hybrid DFT (HSE06) predicts that the N-Mg pair (NO–MgZn) in GaInO4Zn (space group P2/m, No. 10) (cation-ordered structure, O site coordinated by 2 Ga + 2 Zn, average distance 1.99 Å, total magnetic moment 1 μB for q = +2 and 0 μB for q = +1, metastable configuration for q = +1) (remark: one charge is never the lowest (negative U); the pair isn't bound at some charges) has a transition level above valence band (+2/+1) of 1.46 eV and a transition level below conduction band (+2/+1) of 1.56 eV.

DD-RSH-CAM gives an interstitial Co atom (Co(i)) in ordered In0.25Al0.75As (space group P-43m, No. 215) (ordered alloy) (remark: a lower state may be missing; less sure for a partly filled d or f shell; this method missed its lab check) a transition level above valence band (+2/+1) of 0.97 eV and a transition level below conduction band (+2/+1) of 1.28 eV.

DD-PBE0 on r²SCAN geometries gives Ru_i in amorphous Y2O3 (ground-state site in each structural model, averaged over models) (remark: not checked against measurements; a learned potential made the glass; charge or spin leaves the guest in some cells; an electronic state is unsure) a transition level above valence band (0/-1) of 4.98 eV.

hybrid DFT (HSE06) predicts that the O vacancy (VO) in zircon (O4SiZr) (spin magnetic moments of 0 and 1 μB in charge states 0 and -1, respectively) has a transition level above valence band (0/-1) of 5.89 eV and a transition level below conduction band (0/-1) of 0.57 eV.

In experiments on CSi (4H, P63mc), the defect level above the valence band is 0.3 eV (for B, acceptor). hybrid DFT (HSE06) predicts that a B-for-Si substitution (BSi) in 4H-CSi (lattice site of multiplicity 2 and Wyckoff letter b, bonded to 4 C, bond lengths averaging 1.89 Å) (remark: the host's gap may be too narrow; not checked against measurements) has a transition level above valence band (0/-1) of 0.26 eV.

DD-RSH-CAM gives a K-for-Al substitution (KAl) in luzonite Ga0.75Al0.25As (ordered alloy) (remark: a charge may not be stable) a transition level above valence band (-1/-2) of 0.87 eV and a transition level below conduction band (-1/-2) of 1.02 eV.

hybrid DFT (HSE06) predicts that Zr_B in free-standing monolayer h-BN (remark: such values missed their lab check) has a transition level above valence band (+1/0) of 2.07 eV and a transition level relative to the vacuum level (+1/0) of -4.50 eV.

hybrid DFT (HSE06) gives the vacancy-Ca pair (VN–CaAl) in AlN (spin magnetic moments of 1 and 0 μB in charge states +1 and 0, respectively) a transition level above valence band (+1/0) of 1.73 eV and a transition level below conduction band (+1/0) of 3.87 eV.

HISS predicts that Ga on Si's site next to S on Si's site in diamond cubic Si (space group Fd-3m) (net spin 0 μB at charge +1 and 1 μB at charge 0) (remark: this method missed its lab check) has a transition level above valence band (+1/0) of 1.26 eV and a transition level below conduction band (+1/0) of 0.16 eV.

r²SCAN+rVV10 predicts that Zn adatom on free-standing monolayer 2H-WSe2 (remark: such values missed their lab check) has a transition level above valence band (+1/0) of -0.30 eV, a transition level below conduction band (+1/0) of 2.00 eV and a transition level relative to the vacuum level (+1/0) of -5.65 eV.

DD-r²SCAN gives the W-C pair (WIn–CO) in c-In2O3 (charge-state-specific ground-state geometry) (remark: not checked against measurements) a transition level above valence band (+3/+1) of 2.18 eV, a pressure coefficient of the transition level's height above the valence band (+3/+1) of -16 meV/GPa and a pressure coefficient of the transition level's depth below the conduction band (+3/+1) of 51 meV/GPa.

rev-vdW-DF2 gives the Co_Mo-V_Te defect pair in a free-standing 2H-MoTe2 monolayer (remark: such values missed their lab check) a transition level above valence band (+1/0) of 0.03 eV, a transition level below conduction band (+1/0) of 1.07 eV, a transition level relative to the vacuum level (+1/0) of -5.05 eV, a transition level above valence band (0/-1) of 0.63 eV, a transition level below conduction band (0/-1) of 0.47 eV and a transition level relative to the vacuum level (0/-1) of -4.45 eV.

DD-r²SCAN gives the Hf-Ca pair (HfAl–CaAl) in alpha-Al2O3 (charge-state-specific ground-state geometry) (remark: not checked against measurements) a transition level above valence band (0/-1) of 8.25 eV, a pressure coefficient of the transition level's height above the valence band (0/-1) of 14 meV/GPa and a pressure coefficient of the transition level's depth below the conduction band (0/-1) of 36 meV/GPa.

r²SCAN+rVV10 with HSE06 band edges gives an interstitial Ti atom (Ti(i)) in ordered Mg0.5Zn0.5Se (space group P-4m2, No. 115) (ordered alloy) (remark: a lower state may be missing; less sure for a partly filled d or f shell; a charge may not be stable; an unsure finite-size correction; the host's gap may be too narrow) a transition level above valence band (+4/+3) of 0.26 eV and a transition level below conduction band (+4/+3) of 2.69 eV.

DD-PBE0 on r²SCAN geometries predicts that an extra Ge atom in amorphous TiO2 (mean over cells' lowest sites) (remark: not checked against measurements; a learned potential made the glass; a charge between them is left out, as it didn't stay on the guest) has a transition level above valence band (+4/+2) of 3.10 eV.

DD-RSH-CAM gives a Pt-for-Al substitution (PtAl) in ordered Ga0.5Al0.5Sb (space group P-4m2, No. 115) (ordered alloy) (remark: spin-orbit coupling matters here, and is left out; may be too deep; less sure for a partly filled d or f shell; a charge may not be stable) a transition level above valence band (-1/-2) of 0.96 eV and a transition level below conduction band (-1/-2) of 0.20 eV.

HISS gives an oxygen–hafnium divacancy (VO–VHf) in monoclinic HfO2 (space group P21/c, No. 14) (3-coordinate O site, mean O–Hf bond length 2.08 Å, spin-only moments 0 μB (charge 0) and 1 μB (charge -1), charge 0 in a higher-lying local minimum) (remark: one charge is never the lowest (negative U); this method missed its lab check) a transition level above valence band (0/-1) of 2.32 eV and a transition level below conduction band (0/-1) of 4.25 eV.

hybrid DFT (HSE06) predicts that an Au-for-Hf substitution (AuHf) in zircon-type HfO4Si (remark: spin-orbit coupling matters here, and is left out; less sure for a partly filled d or f shell; a charge may not be stable; the carriers may be the host's own; the host's gap may be too narrow) has a transition level above valence band (+3/+2) of 0.20 eV, a transition level below conduction band (+3/+2) of 7.05 eV, a transition level above valence band (+2/+1) of 0.53 eV and a transition level below conduction band (+2/+1) of 6.71 eV.

DFT (r2SCAN) gives a vacancy of As next to interstitial H in zinc-blende GaAs (space group F-43m) (net spin 0 μB at charge 0 and 1 μB at charge -1, in a metastable form at charge 0 and -1) (remark: one charge is never the lowest (negative U); this method missed its lab check) a transition level above valence band (0/-1) of 0.94 eV and a transition level below conduction band (0/-1) of 0.02 eV.

HSE06 + a hydrogenic model with r²SCAN's band mass predicts that H on Se's site in rhombohedral Bi2Se3 (space group R-3m) (on the 6c site with 3 Bi neighbours at a mean 2.85 Å) (remark: spin-orbit coupling matters here, and is left out; this method missed its lab check) has a transition level above valence band (+1/0) of 0.84 eV and a transition level below conduction band (+1/0) of 0.00 eV.

DD-RSH-CAM gives a Re-for-Ga substitution (ReGa) in ordered Ga0.75Al0.25P (space group P-43m, No. 215) (ordered alloy) (remark: spin-orbit coupling matters here, and is left out; less sure for a partly filled d or f shell; a charge may not be stable) a transition level above valence band (+2/+1) of 0.14 eV and a transition level below conduction band (+2/+1) of 2.23 eV.

DD-r²SCAN predicts that a Sn-for-Al substitution (SnAl) in rhombohedral AlLaO3 (charge-state-specific ground-state geometry) (remark: not checked against measurements) has a transition level above valence band (+1/-1) of 5.98 eV.

dielectric-dependent range-separated hybrid r²SCAN predicts that a single NO-for-Se substitution in freestanding 1L InSe (remark: the defect holds the carrier little better than the perfect sheet does; such values missed their lab check) has a transition level above valence band (+2/+1) of -0.27 eV, a transition level below conduction band (+2/+1) of 3.45 eV and a transition level relative to the vacuum level (+2/+1) of -7.22 eV.

r²SCAN with HSE06 band edges gives an interstitial Ar atom (Ar(i)) in ordered Ga0.25Al0.75P (space group P-43m, No. 215) (ordered alloy) (remark: the carriers may be the host's own; a lower state may be missing) a transition level above valence band (+2/0) of 0.77 eV and a transition level below conduction band (+2/0) of 1.54 eV.

hybrid DFT (HSE06) gives an interstitial Co atom (Co(i)) in ordered ZnSe0.25S0.75 (space group P-43m, No. 215) (ordered alloy) (remark: a lower state may be missing; less sure for a partly filled d or f shell; the host's gap may be too narrow; this method missed its lab check) a transition level above valence band (+2/+1) of 0.66 eV and a transition level below conduction band (+2/+1) of 2.37 eV.

rev-vdW-DF2 gives Mg adatom on free-standing monolayer 2H-MoSe2 (remark: such values missed their lab check) a transition level above valence band (+2/+1) of -0.75 eV, a transition level below conduction band (+2/+1) of 2.25 eV, a transition level relative to the vacuum level (+2/+1) of -6.29 eV, a transition level above valence band (+1/0) of 0.49 eV, a transition level below conduction band (+1/0) of 1.00 eV and a transition level relative to the vacuum level (+1/0) of -5.04 eV.

DD-PBE0 on r²SCAN geometries predicts that Ir_i in amorphous La2Si2O7 (ground-state site in each structural model, averaged over models) (remark: not checked against measurements; a learned potential made the glass) has a transition level above valence band (+3/+2) of 2.79 eV, a transition level above valence band (+2/+1) of 3.37 eV, a transition level above valence band (+1/0) of 4.28 eV and a transition level above valence band (0/-1) of 4.68 eV.

r²SCAN+rVV10 with HSE06 band edges + a hydrogenic model with r²SCAN's band mass gives Te on Sb's site in Al2SbAs (space group P-4m2) (an ordered alloy) (remark: spin-orbit coupling matters here, and is left out; this method missed its lab check) a transition level above valence band (+1/0) of 1.31 eV and a transition level below conduction band (+1/0) of 0.02 eV.

r²SCAN with HSE06 band edges predicts that a Co-for-Zr substitution (CoZr) in O2Zr (space group P42/nmc, No. 137) (remark: less sure for a partly filled d or f shell; the host's gap may be too narrow; this method missed its lab check) has a transition level above valence band (+6/+4) of 1.10 eV, a transition level below conduction band (+6/+4) of 4.61 eV, a transition level above valence band (+4/+3) of 1.27 eV, a transition level below conduction band (+4/+3) of 4.44 eV, a transition level above valence band (+3/0) of 1.44 eV and a transition level below conduction band (+3/0) of 4.27 eV.

DD-RSH-CAM predicts that an interstitial Pt atom (Pt(i)) in ordered In0.25Al0.75P (space group P-43m, No. 215) (ordered alloy) (remark: a lower state may be missing; spin-orbit coupling matters here, and is left out; less sure for a partly filled d or f shell; a charge may not be stable; this method missed its lab check) has a transition level above valence band (+2/+1) of 0.14 eV and a transition level below conduction band (+2/+1) of 2.41 eV.

r²SCAN+rVV10 on r²SCAN geometries predicts that a single Co impurity atom in glassy SiOₓ with x = 1.5 (ground-state site in each structural model, averaged over models) (remark: not checked against measurements; the glass is a bond-switching model; inside a band) has a transition level above valence band (+2/+1) of -0.70 eV.

rev-vdW-DF2 predicts that As on Se's site in free-standing monolayer 1T-HfSe2 (remark: such values missed their lab check) has a transition level above valence band (+1/-1) of -0.15 eV, a transition level below conduction band (+1/-1) of 0.72 eV and a transition level relative to the vacuum level (+1/-1) of -5.85 eV.